Computed values

compound; space group; method; remark; result
beta-niobium oxynitride; -; r2SCAN with HSE06 band edges; -; "p-type Fermi-level pinning energy relative to the valence band maximum 2.44 eV; n-type doping limit below the CBM -0.47 eV"
Fr2ZrW3O12; C2; r2SCAN with HSE06 band edges; only lower bounds; "p-type Fermi-level pinning energy relative to the valence band maximum 2.59 eV; n-type doping limit below the CBM 0.17 eV"
double perovskite barium indium niobate; -; r2SCAN with HSE06 band edges; -; p-type Fermi-level pinning energy relative to the valence band maximum 1.37 eV
Sr2GaNbO6; I4/m; r2SCAN with HSE06 band edges; -; "p-type Fermi-level pinning energy relative to the valence band maximum 1.67 eV; n-type doping limit below the CBM 0.80 eV"
Hf3O3N2; Cm; r2SCAN with HSE06 band edges; -; "p-type Fermi-level pinning energy relative to the valence band maximum 2.31 eV; n-type doping limit below the CBM 1.84 eV"
Hf2ON2; P1; r2SCAN with HSE06 band edges; -; "p-type Fermi-level pinning energy relative to the valence band maximum 1.85 eV; n-type doping limit below the CBM 1.05 eV"
tetragonal yttrium oxyfluoride; -; r2SCAN with HSE06 band edges; -; "p-type Fermi-level pinning energy relative to the valence band maximum 1.81 eV; n-type doping limit below the CBM 1.35 eV"
BaAlNbO5; C2/c; r2SCAN with HSE06 band edges; only lower bounds; "p-type Fermi-level pinning energy relative to the valence band maximum 2.24 eV; n-type doping limit below the CBM 0.27 eV"
Ba2MgSi2O7; P-421m; r2SCAN with HSE06 band edges; only lower bounds; p-type Fermi-level pinning energy relative to the valence band maximum 1.18 eV